Formula	Symmetry	Method	Density of states at the Fermi level with spin-orbit coupling [per eV per atom]
Ag2CuNpO6	C2/m	r²SCAN	0.27